At the r2SCAN+rVV10 level, monoclinic Pt$_{3}$S$_{4}$ [C2/m] shows a ⟨d$_{NN}$⟩ (Pt site, 6-fold coordination) of 2.524 angstrom.
At the r2SCAN+D3(BJ) level, monoclinic Sn$_{2}$PtTiS$_{8}$ [P2/m] shows a ⟨d$_{NN}$⟩ (Pt site, 6-fold coordination) of 2.400 angstrom.